DFT results

At the r²SCAN level, a Zn atom (bonded to 4 O; 3.54 Å from the defect) at interstitial H (charge +1; as a hydroxyl; nearest metals Ga at 2.3 Å, In at 2.5 Å, In at 2.8 Å, In at 3.1 Å and Zn at 3.2 Å) in InGaZnO4 (amorphous, quench rate = 3 K/ps) (remark: such values missed their lab check; a learned potential made the glass) shows a QCC C_Q for Zn-67 of -16.3 MHz and a quadrupole asymmetry parameter η of 0.35.